Computed values

## amorphous In-Ga oxide (In:Ga = 1:1), O atom (bonded to 2 In and 1 Ga; 1.73 Å from the defect) at interstitial H (charge +1; as a hydroxyl; nearest metals In at 2.7 Å, Ga at 2.7 Å, In at 2.7 Å, Ga at 2.8 Å and In at 2.9 Å)
HSE06 on r²SCAN geometries results
remark: such values missed their lab check; a learned potential made the glass; includes a lasting rearrangement of the glass
NQCC C_Q for ¹⁷O: 4.69 MHz

## a-InGaZnO (In:Ga:Zn = 4:2:3), O atom (bonded to 2 In and 1 Zn; 3.01 Å from the defect) at interstitial H (charge +1; as a hydroxyl; nearest metals Zn at 2.5 Å, Zn at 2.7 Å, Zn at 2.8 Å, In at 2.9 Å and Ga at 3.6 Å)
HSE06 on r²SCAN geometries results
remark: such values missed their lab check; a learned potential made the glass
NQCC C_Q for ¹⁷O: 6.31 MHz

## a-InGaZnO (In:Ga:Zn = 10:1:1), O atom (bonded to 4 In; 3.49 Å from the defect) at interstitial H (charge +1; as a hydroxyl; nearest metals Zn at 2.4 Å, In at 2.6 Å, Ga at 2.6 Å, In at 2.7 Å and In at 2.8 Å)
HSE06 on r²SCAN geometries results
remark: such values missed their lab check; a learned potential made the glass
NQCC C_Q for ¹⁷O: 2.49 MHz

## amorphous InGaZnO4, O atom (bonded to 1 In and 2 Ga at 1.84 to 2.16 Å), defect-free, quenched sample 2
HSE06 on r²SCAN geometries results
remark: such values missed their lab check; a learned potential made the glass
NQCC C_Q for ¹⁷O: 5.04 MHz

## a-InGaZnO (In:Ga:Zn = 1:2:1), O atom (bonded to 1 In and 2 Ga; 3.09 Å from the defect) at an O vacancy (charge 0; the missing O was bonded to 2 Ga and 1 Zn; nearest metals Ga at 1.5 Å, Ga at 1.6 Å, Zn at 2.1 Å, Zn at 3.4 Å and Ga at 3.5 Å)
LAK on r²SCAN geometries results
remark: such values missed their lab check; a learned potential made the glass
NQCC C_Q for ¹⁷O: 4.99 MHz

## amorphous In-Ga-Zn oxide (In:Ga:Zn = 1:1:2), O atom (bonded to 1 In, 1 Ga and 2 Zn; to 2 In and 2 Zn without the defect; 3.72 Å from the defect) at an O vacancy (charge +2; the missing O was bonded to 2 In and 2 Zn; nearest metals In at 2.0 Å, Zn at 2.4 Å, In at 2.5 Å, Zn at 3.2 Å and Zn at 3.3 Å)
HSE06 on r²SCAN geometries results
remark: such values missed their lab check; a learned potential made the glass; includes a lasting rearrangement of the glass
NQCC C_Q for ¹⁷O: 2.75 MHz

## amorphous ternary oxide containing indium and gallium in a mole ratio of 3 to 1, O atom (bonded to 3 In; 2.88 Å from the defect) at an O vacancy (charge 0; the missing O was bonded to 3 In; nearest metals In at 1.7 Å, In at 2.0 Å, In at 2.1 Å, In at 3.7 Å and In at 3.7 Å)
HSE06 on r²SCAN geometries results
remark: such values missed their lab check; a learned potential made the glass; the structure isn't a minimum in HSE06; it may ionize in a larger cell
NQCC C_Q for ¹⁷O: 6.54 MHz

## a-InGaZnO (In:Ga:Zn = 1:3:2), O atom (bonded to 2 In and 2 Zn at 1.98 to 2.21 Å), undefected host, quenched structure no. 2
DFT-r2SCAN results
remark: such values missed their lab check; a learned potential made the glass
NQCC C_Q for ¹⁷O: 2.64 MHz
quadrupolar asymmetry: 0.84